Computed values

| Crystal | Space group | Theory | Result |
|---|---|---|---|
| trigonal AlBaHSn | P3m1, no. 156 | DFT (LDA) | calculated max. energy gap near E<sub>F</sub> 0.691 eV; calculated ε(lowest unoccupied) − ε(highest occupied) 0.691 eV |
| monoclinic BrClHTl | Cm, no. 8 | PET-OMAD-S (machine-learned potential) | average volume per atom 34.0 Å3/atom |